r2SCAN predicts that the Sr-Pt-Al compound SrPtAl6 in P4/mmm has a N(E) within ~0.4 eV of E_F of 0.274 states/eV per atom. HSE12s predicts that a (11-20)-oriented surface of Li-Ba-Sr-Bi compound Li2BaSrBi2 in P-3m1 (t_film = 7.4 Å) has a VBM depth below vacuum of 3.78 eV. r2SCAN predicts that a (100)-oriented surface of Lu-Zn-Sn compound LuZnSn2 in P4/nmm (t_film = 6.4 Å) has a surface energy of 0.98 J/m². PBEsol gives Sn substituting for Mg in Ba2MgGa7 in P-4m2 (1 in 4) a N(E) within ~0.4 eV of E_F of 0.290 states/eV per atom. optPBE-vdW predicts that the Cs-Rb-Au compound CsRb3Au4 in R-3m (remark: doubtful: it includes the strain energy of another functional's geometry) has an E_form of -0.45 eV per atom. r2SCAN predicts that Na substituting for In in PtIn2 in Fm-3m (1 in 16) (remark: doubtful) has an energy of substitution of 0.49 eV. HSE06 predicts that lead substituting for indium in a sheet of indium gallium telluride InGaTe2 (1 in every 9 substituted) has a calculated widest gap in the density of states around E_F of 0.936 eV, a calculated E_LUMO − E_HOMO of 0.506 eV, a net spin magnetic moment per cell of 1 Bohr magnetons and a maximum spin magnetic moment on a single atom of 0.188 Bohr magnetons. rev-vdW-DF2 predicts that a neutral missing platinum atom in 1T-PtSe2 in P-3m1 (Pt-rich case, periodic cell with 27 atoms) (remark: doubtful: the cell, or its vacuum, may be too small for this result) has a formation energy E_f of 2.11 eV. PBEsol predicts that a (10-10)-oriented surface of Ti2ZnN MAX phase (t_film = 10.3 Å) has a workfunction of 4.01 eV. r2SCAN predicts that InAlNSb in P3m1 has a unit-cell parameter a of 3.935 Å and a lattice parameter c of 12.98 Å. HSE06 predicts that a neutral missing tin atom (site 2 of 3) in Sn3Ge8C3 in Cm (42-atom supercell) has a N(E) within ~0.4 eV of E_F of 0.119 states/eV per atom. r2SCAN gives a (100)-oriented surface of scandium titanium tin oxide Sc2Ti2Sn2O in I4/mmm (t_film = 4.1 Å) an average nearest-neighbor distance of 2.355 Å, a vertical distance between the film's topmost and bottommost nuclei of 2.661 Å and a minimum interatomic distance of 2.116 Å. optB88-vdW predicts that a (110)-oriented surface of Ti-Mo compound Ti3Mo in Imma (t_film = 9.0 Å) has a calculated band gap of 0.00 eV. HSE06 predicts that a (110)-oriented surface of potassium lithium tin telluride K2Li2SnTe4 in Fmm2 (t_film = 4.3 Å) has a calculated minimum direct band gap of 2.403 eV. r2SCAN predicts that Ga substituting for Ni (site 5 of 5) in MnFe2Pt2Ni5 in P4mm (20% Ga) has a N(E) within ~0.4 eV of E_F of 0.786 states/eV per atom, a spin polarization ratio near the Fermi energy of -56.98 %, a net spin magnetic moment per cell of 12.36 Bohr magnetons and a maximum spin magnetic moment on a single atom of 3.202 Bohr magnetons. HSE06 predicts that the manganese germanide Mn2Ge in P6_3/mmc has a total magnetic moment per atom of 2.17 Bohr magnetons per atom. GLLB-SC gives BaCaCdAsBi in Cmc21 an electron band mass of 0.09 m0. PBEsol predicts that Cu2Au6In in Immm has a N(E) within ~0.4 eV of E_F of 0.310 states/eV per atom and an ω_max(Γ) of the simulation cell of 155.7 1/cm. PET-MAD-S 1.6 (machine-learned potential) gives the (11-20) surface of CsKCd2P2 in P-3m1 (6.6 Å film) a surface energy of 0.52 J/m². r2SCAN predicts that a neutral C vacancy in GeSi6C in Pmm2 (32-atom cell) has a mean radial shift ⟨Δr⟩ of the defect's first neighbours (negative if inward) of 0.155 Å and a largest host-atom relaxation distance of 0.297 Å. vdW-DF2 gives a (010)-oriented surface of Ni-Cu compound NiCu5 in Amm2 (t_film = 3.8 Å) a total magnetic moment per atom of 0.06 Bohr magnetons per atom. HSE06+D3 gives Mg2SeI2 in P-3m1 a calculated band gap of 3.39 eV. PET-OMat-S (machine-learned potential) predicts that a (010)-oriented surface of PdTeSe in P2_1/m (t_film = 9.8 Å) has a surface energy of 0.61 J/m². r2SCAN predicts that a (11-20)-oriented surface of Co-Cu-Sn compound CoCu5Sn6 in R-3 (t_film = 7.0 Å) has a workfunction of 4.30 eV. vdW-DF2 gives a (110)-oriented surface of Mg-Ir-Rh-Al compound MgIrRhAl in F-43m (t_film = 4.3 Å) a surface energy of 1.51 J/m². HSE06 predicts that a (101)-oriented surface of rubidium cobalt selenide RbCo2Se2 in I4/mmm (t_film = 11.0 Å) has a total magnetic moment per atom of 1.00 Bohr magnetons per atom. mBJ gives Zn3Cd5SeTe7 in Pmm2 a photon energy at which the absorption coefficient reaches 10 μm⁻¹ of 2.999 eV, an optical reflectivity at a wavelength of 589 nm of 23.87 % and a 589 nm refractive index of 2.908. DD-r2SCANH+SOC predicts that selenium substituting for tellurium (next to 1 Be) in beryllium cadmium telluride BeCd4Te5 in Cm (1 in every 15 substituted) has a calculated widest gap in the density of states around E_F of 1.831 eV and a calculated E_LUMO − E_HOMO of 1.831 eV. HSE12s gives W3Ag in Pm-3m a N(E) within ~0.4 eV of E_F of 0.444 states/eV per atom. r2SCAN predicts that a (110)-oriented surface of Ag-Cu compound Ag4Cu in P4/mmm (t_film = 8.1 Å) has a workfunction of 4.27 eV. r2SCAN gives a neutral missing nickel atom (site 1 of 2) in Fe-Pd-Ni compound FePdNi6 in P-6m2 (24-atom simulation cell, with respect to the elemental phases) (remark: doubtful: it includes the strain energy of another functional's geometry) a formation energy E_f of 1.15 eV. LDA gives a (100)-oriented surface of CaHOF in Pmn2_1 (t_film = 10.6 Å) a VBM depth below vacuum of 5.89 eV.